First-principles data

[DFT-r2SCAN] CoAg2Al2 (R3m), (11-20) surface, 5.6 Å film: magnetic moment per atom = 0.33 μB per atom
[r2SCAN+SOC] Zr4ZnGaC2 (P-6m2): DOS near EF (about ±0.2 eV) = 0.557 states/eV per atom
[HISS+SOC] monoclinic Ag2CdGeSe2Te2 (C2, No. 5), Cu(Ag), substitution level 1/8: computed largest eigenvalue gap in the neighborhood of the Fermi level = 0.974 eV, computed electronic gap between occupied and empty levels = 0.974 eV
[AM05] monoclinic Pb7S5SeTe (Cm, No. 8), Cu(i) (q = 0), 42-atom supercell, elemental reference states (remark: doubtful: it includes the strain energy of another functional's geometry): E_form = 1.21 eV